Crystal	Case	Theory	Remark	Ionisation energy (mean of both faces) [eV]	Electron affinity (mean of both faces) [eV]	Calculated band gap (counting any surface states) [eV]
freestanding Hf0.5Zr0.5O2 membrane with (100) faces and 8 cation layers, derived from the tetragonal P42/nmc polymorph	Miller indices referred to a 3.6 × 3.6 × 5.2 Å cell, alternating Hf and Zr planes, 1×2 supercell, clean surfaces	one-shot HSE06 on r²SCAN+rVV10 orbitals and geometries	not checked against measurements; the film left that phase as it relaxed, and what it became depends on the search; the k-mesh can miss a band edge	6.73	1.50	5.23